Q: What does HSE06+D3 give for monoclinic AlB<sub>3</sub>N<sub>2</sub>P<sub>2</sub> (Cm)?
A: The calculated band gap E<sub>g</sub> is 2.58 eV.

Task: estimate the AM05+U result for a chlorine-on-sulfur substitution (4-fold site) in monoclinic VCu<sub>3</sub>Ba<sub>2</sub>S<sub>6</sub> (C2/c) (1 in 12).
Answer: net magnetic moment of the simulation cell (spin only) 1 μB and maximum local spin moment 1.200 μB

Task: estimate the PET-OMat-S (machine-learned potential) result for a neutral iron antisite on the nickel site (site 3 of 5) in orthorhombic Ni<sub>5</sub>Fe (Amm2) (36-atom cell, Fe-rich).
Answer: formation energy E<sub>f</sub> -0.16 eV

Task: estimate the MACE-MPA-0 (machine-learned potential) result for a neutral aluminum antisite on the gold site in hexagonal AlAuHf (P-6m2) (36-atom cell, from the pure elements).
Answer: formation energy E<sub>f</sub> 0.50 eV

Q: What does HSE06 give for a neutral rubidium vacancy (8-fold site) in tetragonal AlRb<sub>3</sub>F<sub>6</sub> (I4/m) (30-atom cell, from the pure elements) (remark: doubtful: it includes the strain energy of another functional's geometry)?
A: The formation energy E<sub>f</sub> is 7.44 eV.

Task: estimate the r2SCAN+rVV10 result for orthorhombic AlGa<sub>2</sub>InIrCa (Pmma).
Answer: DOS near E<sub>F</sub> (about ±0.4 eV) 0.246 states/eV per atom

Q: What does BEEF-vdW give for the (001) surface of MoRh2 (Pnma) (16.4 Å film)?
A: The WF is 4.50 eV.

Q: What does SevenNet-0 (machine-learned potential) give for orthorhombic Zn<sub>2</sub>Mg<sub>6</sub>Se<sub>5</sub>STe<sub>2</sub> (Fmm2)?
A: The heat of formation is -1.06 eV per atom.

Q: What does PBEsol give for orthorhombic In<sub>2</sub>ZnPd<sub>4</sub>Sc (Immm)?
A: The DOS near E<sub>F</sub> (about ±0.4 eV) is 0.364 states/eV per atom.

Q: What does optB86b-vdW give for Bi substituting for Pt in ZrPtSe2Te2 (P-3m1) (1 in 4)?
A: The DOS near E<sub>F</sub> (about ±0.4 eV) is 0.381 states/eV per atom.

Q: What does r2SCAN+SOC give for a neutral gold antisite on the zinc site in tetragonal ZnAu<sub>3</sub>Y<sub>4</sub> (P4/mmm) (32-atom cell)?
A: The DOS near E<sub>F</sub> (about ±0.4 eV) is 0.589 states/eV per atom.

As measured, undoped MgSiO3 (enstatite, Pbca) has a band gap of 8.8 eV (300 K, normal-incidence specular reflectance).
Q: What does HSE06 give for a lead-on-silicon substitution in bridgmanite (MgSiO<sub>3</sub>) (25% Pb)?
A: The calculated largest E<sub>g</sub> near the Fermi energy is 3.690 eV and the calculated energy separation between the highest filled and lowest empty states is 3.690 eV.

Q: What does HSE06 give for a zinc-on-aluminum substitution (next to 4 P) in rhombohedral Al<sub>3</sub>InP<sub>3</sub>Sb (R3m) (1 in 12) (remark: doubtful)?
A: The calculated largest E<sub>g</sub> near the Fermi energy is 1.086 eV, the net magnetic moment of the simulation cell (spin only) is 0.000 μB and the maximum local spin moment is 0.000 μB.

Q: What does PET-MAD-S 1.6 (machine-learned potential) give for Sr6LiMgPd6 (C2/m, No. 12)?
A: The transverse acoustic velocity v<sub>T</sub> in polycrystalline form is 1.892 km s⁻¹ and the elastic-constant Debye temperature T<sub>D</sub> is 213.6 K.

Q: What does WC give for the (0001) surface plane of trigonal Sr<sub>3</sub>As<sub>2</sub> (P-3m1) (6.7 Å film)?
A: The E<sub>vac</sub> − E<sub>CBM</sub> is 1.02 eV.

Q: What does vdW-DF-cx give for the (100) surface plane of monoclinic VHfO<sub>4</sub> (C2/m) (6.0 Å film) (remark: doubtful: it includes the strain energy of another functional's geometry)?
A: The surface energy is 0.76 J m⁻².